Calculated properties

| compound | space group | system | theory | average electron effective mass [m_0] |
|---|---|---|---|---|
| Li12As2BiP | Imm2 | -3.6% uniaxial strain along [010] | AK13 | 0.36 |